Simulation summary

1. NiAuSn8 intermetallic [C222, no. 21]: RPBE DOS within ~0.2 eV of EF 0.381 states/eV per atom
2. lanthanum palladium antimonide LaPd2Sb2 [P4/nmm, no. 129]: PBEsol DOS within ~0.2 eV of EF 0.375 states/eV per atom
3. post-perovskite IrCaO3: PBEsol DOS within ~0.2 eV of EF 0.563 states/eV per atom, spin polarisation of the electronic states near the Fermi level -11.64 %, maximum local spin moment 0.271 μB
4. niobium titanium silicide NbTi2Si6 [C222, no. 21]: BLYP DOS within ~0.2 eV of EF 0.315 states/eV per atom
5. In2Sr4PN [Amm2, no. 38]: PBEsol (remark: doubtful: the average over energy may be far from the value at the Fermi level itself, and can even change the other way) DOS within ~0.2 eV of EF 0.488 states/eV per atom
6. calcite-type FeCO3, -1.6% (0001) biaxial strain: LAK DOS within ~0.2 eV of EF 0.833 states/eV per atom, spin polarisation of the electronic states near the Fermi level -100 %, maximum local spin moment 3.685 μB; vs experimental value: unstrained FeCO3 (calcite type, R-3c): ordered moment = 5 μB (for Fe, neutron diffraction)
7. B2 AlRh: PBE DOS within ~0.2 eV of EF 0.278 states/eV per atom, ⟨vF⟩ 5.491 10⁵ m/s, Hill shear modulus 92.75 GPa, Young's modulus (Voigt–Reuss–Hill average) 240.1 GPa, elastic constant C11 290.5 GPa, elastic constant C12 146.3 GPa
8. PdNiAs [P-62m], +3.6% uniaxial strain along [11-20], other dimensions held: PBE DOS within ~0.2 eV of EF 0.696 states/eV per atom, strain energy per atom 9.780 meV per atom, uniaxial normal stress (compression negative) 6.009 GPa